DFT results

Compound  Space group  Functional  Density of states within about 0.4 eV of the Fermi energy [states/eV per atom]
C15 CaNi2  #227  PBE  0.796